We ran r2SCAN-D4//ωB97X-D3(BJ) on the gas-phase dissociative electron attachment e⁻ + SnMe2(tBu) → SnMe2 + tBu⁻ (remark: not checked against measurements) and found that its 0 K thermochemical threshold energy is 1.40 eV.

When dissociative electron ionisation of an isolated W(CO)3(NH3) molecule into W(CO)2(NH3)⁺, neutral CO and 2 outgoing electrons is calculated with ωB97M-V//ωB97X-D3(BJ) (remark: not checked against measurements; far from the other functionals), the 0 K thermochemical threshold energy is 8.92 eV.

We ran r2SCAN-D4//ωB97X-D3(BJ) on the gas-phase dissociative ionization e⁻ + SiH2(PMe3) → SiH2 + PMe3⁺ + 2 e⁻ (remark: not checked against measurements) and found that its 0 K thermochemical threshold energy is 9.44 eV.

When the gas-phase dissociative electron attachment e⁻ + TaCl3(OEt) → TaCl3⁻ + OEt is calculated with B2GP-PLYP-D3(BJ)//ωB97X-D3(BJ) (remark: not checked against measurements; a ground state's spin is unsure; a structure keeps a stray imaginary mode), the 0 K thermochemical threshold energy is 3.43 eV.

We ran r2SCAN-D4//ωB97X-D3(BJ) on the gas-phase dissociative electron attachment e⁻ + MoCl(CO)3 → MoCl(CO)2⁻ + CO (remark: not checked against measurements) and found that its 0 K thermochemical threshold energy is -0.39 eV.

We ran ωB97M-V//ωB97X-D3(BJ) on the dissociative attachment process e + MoO2HCl → Cl + MoO2H⁻ in the gas phase (remark: not checked against measurements) and found that its 0 K thermochemical threshold energy is 2.09 eV.

When the gas-phase dissociative electron attachment e⁻ + AlMe2(GeH3) → AlMe2 + GeH3⁻ is calculated with B2GP-PLYP-D3(BJ)//ωB97X-D3(BJ) (remark: not checked against measurements), the 0 K thermochemical threshold energy is 1.47 eV.

When the gas-phase dissociative ionization e⁻ + BHI2 → BI2⁺ + H + 2 e⁻ is calculated with CCSD(T)//ωB97X-D3(BJ) (remark: not checked against measurements), the 0 K thermochemical threshold energy is 11.08 eV.